{"compound": "AgCuS", "space_group": "Cmcm", "system": "(100) surface, 5.8 Å film", "method": "DFT (PBEsol)", "γ_surf [J/m2]": 0.39}
{"compound": "MoP", "space_group": "P-6m2", "system": "(11-20) surface, 11.2 Å film", "method": "PET-OMAD-S (machine-learned potential)", "γ_surf [J/m2]": 2.53}